Simulation summary

the Ni vacancy on Ni/Si-terminated fluorite NiSi2(331), ideal cut, lowest-energy termination by PBEsol + transition-state theory with r2SCAN vibrations (remark: the same calculation in r2SCAN missed its lab check on pure metals' adatoms; its lowest form is Si vacancy plus Si on Ni's site; which defect holds an off-stoichiometry is unsure; a lower path may exist; this ideal face wouldn't be stable in equilibrium) => log10 of the surface mass-transport diffusivity δD in cm³/s at 100 °C (along [-110], stoichiometric crystal) -31.5, log10 of the surface mass-transport diffusivity δD in cm³/s at 300 °C (along [-110], stoichiometric crystal) -23.8, log10 of the surface mass-transport diffusivity δD in cm³/s at 400 °C (along [-110], stoichiometric crystal) -21.6